Computed values

Si dangling bond with three Si back-bonds in the near-interface region of Si(001) covered by HfO2, 0.7 Å into the Si from interface 2, the lower (001) face of Si against HfO2, total charge -1, reaction: Si-H + H in a bond of the channel → bare Si + H2 by HISS + transition-state theory with a kT/h prefactor (remark: one path at one site in one model; the atom ends bonded to another, not bare; only one step of a longer route, starting from an intermediate; the products have a lower arrangement; the same calculation in HSE06 missed its lab check) => decadic logarithm of the ZPVE-corrected rate constant of the reverse reaction in s⁻¹ at 125 °C 2.2, decadic logarithm of the ZPVE-corrected rate constant of the reverse reaction in s⁻¹ at 400 °C 6.8